ZnZr2C, slab model of the (001) surface, around 9 Å in thickness, indices relative to the ordered structure's axes | SG4 | WF 3.71 eV